Simulation summary

Calculations on SnGeSi4N8 (No. 6) with PBE yield a hole mass (harmonic mean over directions) of 1.380 m_e.
Calculations on InB3N4 (No. 215) with PBE0 yield a calculated band gap of 5.44 eV.
With HSEsol, we obtain for a sheet of WMoS4 a calculated smallest direct gap of 2.409 eV.
With PET-OMat-S (machine-learned potential), we obtain for Nb3Ru2Al7 (No. 69) a volume of 15.8 Å³/atom.
Experimentally, KTa0.5Nb0.5O3 (alloy) at ambient pressure has a band gap of 3.6 eV. Calculations on K2TaNbO6 (No. 160) (pressure: 4 GPa) with HSE06@PBE yield a calculated band gap of 3.88 eV.
Calculations on Sn3AlN (Pm-3m) with PET-OMat-S (machine-learned potential) yield a formation energy of 0.53 eV/atom.
With LAK, we obtain for MnNi2 (No. 139) (remark: not the ground state; doubtful: it includes the strain energy of another functional's geometry) a formation energy of 0.16 eV/atom.
Calculations on SnPbGe2 (Pmn21) (-3% biaxial strain in the (001) plane) with LAK yield a calculated band gap of 0.00 eV.
With MEAM (force field), we obtain for aluminium nitride (AlN) (No. 194) (-0.75% [11-20] uniaxial strain) an energy relative to the unstrained cell of 0.701 meV/atom and a uniaxial stress, positive in tension of -3.383 GPa.
With PBEsol, we obtain for a 2D slab of SnGeO4 (uniaxial strain ε_xx = +0.8%, x ∥ shortest lattice vector) a calculated smallest direct gap of 3.113 eV.
With PBEsol, we obtain for CdCoO2 (No. 166) a volume of 10.9 Å³/atom.
Calculations on CdNiO2 (R-3m) with PET-OMat-S (machine-learned potential) yield an elastic constant C44 of 57.96 GPa.
Calculations on ErCo6Ni6B6 (No. 166) with PBE yield a formation energy of -0.38 eV/atom.
With EAM (force field), we obtain for FePt2Ni (No. 156) (remark: without LO-TO splitting) a highest zone-center phonon of 293 cm-1.
With PBE+D3(BJ), we obtain for WTi2ReS8 (No. 187) (biaxially strained by -0.8% in the (0001) plane) (remark: doubtful: the average over energy may be far from the value at the Fermi level itself, and can even change the other way) a density of states within about 0.4 eV of the Fermi level of 0.374 states/eV per atom and a spin polarisation near the Fermi level of 11.99 %.
Calculations on InAlN2 (No. 156) with r²SCAN yield a bulk modulus of 168 GPa.